Calculated properties

## AgPb2PaS5 (space group Cmc21)
r2SCAN+rVV10 results
hole effective mass along the a axis: 1.1 mₑ
c-axis hole effective mass: 1.3 mₑ
b-axis hole effective mass: 10 mₑ

## CaVP4O12 (space group C2/c)
r2SCAN+U results
c-axis hole effective mass: 5.6 mₑ
b-axis hole effective mass: 7.8 mₑ

## RbCu2TaTe4 (space group Ama2)
r2SCAN+rVV10 results
hole effective mass along the a axis: 0.49 mₑ
c-axis hole effective mass: 0.92 mₑ
b-axis hole effective mass: 1.1 mₑ

## RbRuS2 (space group C2/c)
r2SCAN+rVV10 results
hole effective mass at 11° from the a* axis: 0.92 mₑ
hole effective mass at 11° from the c axis: 2.0 mₑ
b-axis hole effective mass: 2.5 mₑ